When CdZnTe2 [R3m] (at 0.5 GPa) is calculated with DFT (PBE), the lowest zone-center optical phonon frequency (negative if imaginary) is 32.24 1/cm. When a two-dimensional crystal of BiSbI₆ (ε_biax = +1.6% in plane) is calculated with DFT-LDA, the electron affinity is 4.16 eV.